Calculated properties

P2TaNbO8 in Immm by DFT (PBEsol) => bulk modulus 275 GPa
Ni₂IrCoTi₄Si₄ in Pm by MACE-MPA-0 (machine-learned potential) => bulk modulus 171 GPa
SnCs₂ICl₅ in I4mm by PET-OMat-S (machine-learned potential) => bulk modulus 8 GPa
Ta₂Ti₃Si₃ in Ama2 by PET-OMAD-S (machine-learned potential) => bulk modulus 160 GPa
ZnMgGeS₄ in Imma by MACE-MPA-0 (machine-learned potential) => bulk modulus 67 GPa
PbGe₅ in C2/m by PET-OMat-S (machine-learned potential) => bulk modulus 46 GPa
TiGeSi₂N₄O₂ in P1 by SevenNet-0 (machine-learned potential) => bulk modulus 105 GPa
Al₅Cu₃Au₂ in C2/m by EAM (force field) (remark: doubtful: it relaxed to a cell whose proportions differ from the given one's by over 8%) => bulk modulus 95 GPa
Al4SbAs3 in P-43m by DFT (PBEsol) => bulk modulus 67 GPa
WTaS₂Se₂ in P6̄m2 by PBE+D3(BJ) => bulk modulus 59 GPa
PbSnSi₄Ge₆ in C222 by PET-OMAD-S (machine-learned potential) => bulk modulus 63 GPa
SnReS₂Te₂ in Imm2 by SevenNet-l3i5 (machine-learned potential) => bulk modulus 16 GPa
θ-Al₂O₃ by DFT (PBE) => bulk modulus 184 GPa [observed: Al2O3 (phase not stated): bulk modulus 255 GPa]
Cu₃FeY₆ in P6̄ by MACE-MPA-0 (machine-learned potential) => bulk modulus 53 GPa
Mn2FeCo5 in I4/mmm by MEAM (force field) => bulk modulus 194 GPa
Hf3ZrSi4S4 in I4mm by DFT (PBE) => bulk modulus 129 GPa